Computed values

| Formula | System | Theory | Remark | Energy with respect to 0.75 rock-salt MgO + 0.25 wurtzite BeO [meV per formula unit] |
|---|---|---|---|---|
| a (001) superlattice of rock-salt MgO and BeO | 3 and 1 cation planes in turn, stress-free | HSE06 on r²SCAN+rVV10 geometries | not checked against measurements | 295.0 |